Formula & Symmetry & Method & Width of the transparency window above the lowest plasmon [eV] & Energy width of the hyperbolic regime [eV] & Chroma √(a*² + b*²) & CIE L* & CIELAB a* & CIE b* \\
\hline
Li2Hf3N4 & R-3m & r²SCAN & 0.22 & 0.95 & 27 & 73 & 11 & 25 \\
Ba4SrO4 & I4mm & r²SCAN & 0.00 & 0.00 & 29 & 46 & 27 & 12 \\
Ac4AsS3 & R-3m & r²SCAN & 0.09 & 0.00 & 35 & 42 & 35 & 1 \\
Ba4CaSb3O12 & Im-3m & r²SCAN & 3.07 & 0.00 & 5 & 37 & -1 & -5 \\
SrCuPF & P4/mmm & r2SCAN+rVV10 & 0.13 & 0.76 & 17 & 52 & 2 & -17 \\
CaYHf2N4 & Imma & r²SCAN & 0.92 & 0.00 & 30 & 33 & 0.00 & -30 \\
In3W5O15 & P4/mbm & r²SCAN & 0.00 & 0.00 & 10 & 43 & 1 & -10 \\
Cs2LiCu5Se6 & Pmn21 & r²SCAN & 0.00 & 0.00 & 27 & 34 & 26 & -8 \\
Li3BC2 & C2/m & r²SCAN & 0.00 & 0.45 & 33 & 87 & 2 & 33 \\
Na6Zn5Mo11N22 & P3m1 & r2SCAN+rVV10 & 0.00 & 0.58 & 4 & 64 & 0.00 & -4 \\
MgHf2N3 & Immm & r²SCAN & 0.40 & 0.79 & 34 & 62 & 10 & 33 \\
Na2TaN2 & R-3m & r2SCAN+rVV10 & 0.00 & 0.50 & 13 & 52 & -6 & -11 \\